Calculated properties

Task: estimate the DFT (PBEsol) result for D022 Pd₃In.
Answer: mean atomic volume 15.7 Å³ per atom

Q: What does DFT (PBEsol) give for HfTiCo₂B₆ [C2/m, monoclinic] (at p = 5 GPa)?
A: The mean atomic volume is 8.4 Å³ per atom.